PET-OMat-S (machine-learned potential) gives TaIr2 [Cmcm] an incompressibility of 279 GPa. MACE-MPA-0 (machine-learned potential) gives BaAgNiAl5 [C2/m] an incompressibility of 71 GPa. r2SCAN meta-GGA gives Pd8Li [I4/mmm] (fixed Pd8Cu cell) an incompressibility of 163 GPa. PET-OMAD-S (machine-learned potential) gives Nb4Zn3 [P6/mmm] an incompressibility of 152 GPa. PET-OMat-S (machine-learned potential) predicts that MgZr3C2 [P63/mmc] has an incompressibility of 103 GPa. r2SCAN meta-GGA gives Fr3RbCu4 [Pmmm] an incompressibility of 9 GPa. r2SCAN meta-GGA predicts that K3SeF [Pm-3m] has an incompressibility of 26 GPa. SevenNet-l3i5 (machine-learned potential) predicts that CaZn2O3 [Immm] has an incompressibility of 119 GPa. DFT (PBEsol) gives MgSb4 [P21/c] an incompressibility of 35 GPa. MACE-MPA-0 (machine-learned potential) predicts that VRh6In [P4/mmm] has an incompressibility of 221 GPa. DFT (PBEsol) predicts that VMoP2 [P63/mmc] has an incompressibility of 213 GPa. DFT (PBEsol) gives Zr3Mo3Ge2Si [P-62m] an incompressibility of 182 GPa. DFT (PBEsol) predicts that Pt5Au [P-62m] (on the lattice of Pt5Cu) has an incompressibility of 349 GPa. MACE-MPA-0 (machine-learned potential) gives Pt3Tl7 [Im-3m] an incompressibility of 50 GPa. PET-OMat-S (machine-learned potential) gives double perovskite Cs2NaTbCl6 an incompressibility of 18 GPa. PET-OMAD-S (machine-learned potential) predicts that NbRhAl5 [P4/mmm] has an incompressibility of 124 GPa.